r2SCAN+rVV10 run on ZnSnS2 in Pm, no. 6, +1% axial strain in the [100] direction finished: theoretical bandgap energy = 0.00 eV
PBEsol run on MgZn6O7 in C2/m finished: average electron effective mass = 0.20 m_e
GW (G0W0@PBE) run on ordered Ge0.25Si0.75 in P-4m2, no. 115, under biaxial strain of +2.4% in the (100) plane (remark: doubtful: the step to a band edge, which was taken from another method's bands, may not hold here) finished: theoretical minimum direct energy gap = 0.859 eV
HSE06 run on CuAsPCl in P3m1, no. 156 finished: theoretical minimum direct energy gap = 1.292 eV
PBE+U run on Cu3MnRb2F10 in P-1, no. 2 finished: volume = 15.8 Å3/atom
r2SCAN run on Ti3Nb2C2N3 in Imm2, -1.5% biaxial strain in the (001) plane finished: largest C–ligand distance in the first coordination shell = 2.178 Å, ε⊥ (normal to the (001) plane) = 1.126 %
r2SCAN run on MoTe2, 2D sheet, +1.5% in-plane biaxial strain finished: work function φ = 4.81 eV
HSE06@PBE run on rock salt LiH, under biaxial strain of -2% in the (001) plane finished: theoretical minimum direct energy gap = 3.847 eV
GW (G0W0@PBE) run on TiSiO4 in Cmmm, no. 65 finished: theoretical minimum direct energy gap = 2.925 eV
LDA run on Zn2CdSeTe2 in Cm, no. 8 finished: volume = 27.2 Å3/atom
PET-OMat-S (machine-learned potential) run on HgPbTe2 in R-3m, no. 166 finished: lowest q = 0 optical phonon frequency ν_opt (minus sign if imaginary) = 26.07 cm-1
HSE06 run on ordered Hg0.5Zn0.5Se0.5Te0.5 in R3m, no. 160, under biaxial strain of -2% in the (10-10) plane finished: theoretical minimum direct energy gap = 0.558 eV